{"compound": "TaNb2In", "space_group": "P4/mmm", "method": "DFT-r2SCAN", "unsigned quadrupole coupling constant (QCC) of Nb [MHz]": 11.6, "Nb NQR frequency ν_NQR (highest line) [MHz]": 1.93, "In-site Vzz [×10²¹ V/m²]": -4.53, "EFG asymmetry parameter η at the In site": 0.00, "unsigned quadrupole coupling constant (QCC) of In [MHz]": 84.5, "In NQR frequency ν_NQR (highest line) [MHz]": 14.1}